Calculated properties

K3LaSb2Te6 [C2/m]; r2SCAN+rVV10; ΔE_hull 10 meV/atom; E_coh per atom 3.28 eV per atom; mass per unit volume 4.82 g/cc; formation energy with SOC -0.970 eV per atom
Mg5RhPt6 [#71]; r2SCAN; ρλ figure of merit along the worst transport axis 29.6 ×10⁻¹⁶ Ω m²
RuV3S6 [#182]; r2SCAN; elastic constant C11 177 GPa; elastic constant C12 22.7 GPa; elastic constant C13 39.7 GPa; elastic constant C33 164 GPa; elastic constant C44 86.7 GPa
Co3Be2Ge [#164]; r2SCAN; 3d-projected local density of states at the Fermi level per eV per cobalt atom 0.41; 4s-projected local density of states at the Fermi level per eV per germanium atom 0.009; 4p-projected local density of states at the Fermi level per eV per germanium atom 0.071
CdMnO2Cl [#11]; r2SCAN+U; electron effective mass along b 0.41 m_e
NaBiSi2O6 [#15]; r2SCAN; Vzz(Na) 1.01 ×10²¹ V/m²; asymmetry parameter of the electric field gradient at Na 0.07; absolute value of the nuclear quadrupole coupling constant of sodium 2.54 MHz; position of the highest-frequency peak in the sodium NQR spectrum 1.27 MHz; Vzz(Bi) 31.9 ×10²¹ V/m²; asymmetry parameter of the electric field gradient at Bi 0.90
SrGeSe2 [#26]; r2SCAN+rVV10; mean net atomic charge of Sr from Bader analysis 1.49 e; mean net atomic charge of Ge from Bader analysis 0.55 e; mean net atomic charge of Se from Bader analysis -1.02 e
NaEuCoH6 [#216]; r2SCAN; shortest Co–H distance 1.55 Å; shortest Eu–H distance 2.52 Å; shortest Na–H distance 2.52 Å
Fe2VO3(PO4) [#8]; r2SCAN+U shifted to the HSE06 gap; RI at 589 nm (vibration direction 11° from a) 2.12; principal index of refraction at λ = 589 nm with vibration direction 22° from c 2.38; index of refraction for b-polarized light (589 nm) 2.44
Y6RuIn3 [#11]; r2SCAN; shortest Y–Ru distance 2.82 Å; shortest Y–In distance 3.09 Å
Nb2Ru5CuB2 [#127]; r2SCAN; plasma frequency 3.35 eV; root-mean-square Fermi velocity 2.84 ×10⁵ m/s; λ × ρ0 14.1 ×10⁻¹⁶ Ω m²; smallest principal plasma frequency 2.64 eV; largest principal plasma frequency 4.43 eV; resistivity scaling figure of merit ρλ for the best axis 8.20 ×10⁻¹⁶ Ω m²
HfZr6Nb [#38]; r2SCAN; DOS(EF) (with SOC) 0.86 per eV per atom; cohesive energy including spin-orbit coupling 5.66 eV per atom
RbZn2(BO3)Cl2 [#155]; r2SCAN; mean net atomic charge of Rb from Bader analysis 0.88 e; mean net atomic charge of Zn from Bader analysis 1.32 e; mean net atomic charge of B from Bader analysis 2.42 e; mean net atomic charge of O from Bader analysis -1.49 e; mean net atomic charge of Cl from Bader analysis -0.73 e
K2Bi2Al2O7 [#164]; r2SCAN; valence-band hole effective mass within the ab plane 1.5 m_e
FePaSi2O8 [#119]; r2SCAN+U; magnetic moment 0.00 Bohr magnetons per atom
CaMgOS [#29]; r2SCAN; c-axis hole effective mass 0.70 m_e; mh* (∥ a) 0.77 m_e; m*h,b 42 m_e
MoFeP2 [#194]; r2SCAN; Vzz(P) -0.10 ×10²¹ V/m²; asymmetry parameter of the electric field gradient at P 0.00
PtZnIn4 [#123]; r2SCAN; computed band gap in the presence of spin-orbit coupling 0.00 eV
CsIOF4 [#62]; r2SCAN; ΔE(VB1–VB2) 0.00 eV
Y2Ir3Cu [#166]; r2SCAN; lightness in the CIE L*a*b* color space 79; a* value 2; CIELAB yellow-blue coordinate b* -4; chroma C* 5
TaCuZnGa [#47]; r2SCAN; mean Ta Bader volume 15.2 Å³; mean Cu Bader volume 13.7 Å³; mean Zn Bader volume 13.5 Å³; mean Ga Bader volume 15.1 Å³
K2TlInTe4 [#121]; r2SCAN+rVV10; ΔE_hull 4 meV/atom; E_coh per atom 2.88 eV per atom; mass per unit volume 5.52 g/cc; formation energy with SOC -0.767 eV per atom
SrNi2TeO6 [#146]; r2SCAN+U; elastic constant C11 235 GPa; elastic constant C12 119 GPa; elastic constant C13 81.8 GPa; elastic constant C33 212 GPa; elastic constant C44 59.4 GPa; elastic constant C14 -0.3 GPa
LiAg2YBr6 [#148]; r2SCAN+rVV10; ΔE(VB1–VB2) 0.00 eV
Mn2Pd2Au5 [Cc]; r2SCAN; DOS(EF) (with SOC) 0.26 per eV per atom
Fr2Cu2TiTe4 [C222]; r2SCAN+rVV10; electron effective mass 0.84 m_e
Sc6SbAs2S3 [#12]; r2SCAN; shortest Sc–S distance 2.59 Å; shortest Sc–As distance 2.69 Å; shortest Sc–Sb distance 2.83 Å
Ca3Ga4O9 [Cmm2]; r2SCAN; shear modulus G 43.8 GPa; E 115 GPa; Poisson coefficient 0.31; mass per unit volume 4.24 g/cc; bulk modulus B 103 GPa; universal anisotropy factor AU 0.30
Li5ReO5 [#12]; r2SCAN; conduction-band density-of-states effective mass 1.7 m_e; effective density of states at the conduction band edge at 300 K 5.5e+19 cm^-3; ΔE to next CB (same spin) 0.79 eV; hole effective mass mp* 3.9 m_e; hole density-of-states effective mass 10 m_e; valence band effective density of states Nv at 300 K 8.4e+20 cm^-3
YPSe2S2 [#2]; r2SCAN+rVV10; K/μ 1.75; speed of sound (longitudinal) 3.20 km s⁻¹; transverse acoustic velocity 1.82 km s⁻¹; average acoustic velocity 2.02 km s⁻¹; Debye temp. 205 K; κ_min 0.44 W m⁻¹ K⁻¹
Ca2Ga3Al [#69]; r2SCAN; mean net atomic charge of Ca from Bader analysis 1.40 e; mean net atomic charge of Ga from Bader analysis -1.19 e; mean net atomic charge of Al from Bader analysis 0.76 e
Sr3GaP3 [#62]; r2SCAN+rVV10; mean Sr Bader volume 19.8 Å³; mean Ga Bader volume 16.1 Å³; mean P Bader volume 35.5 Å³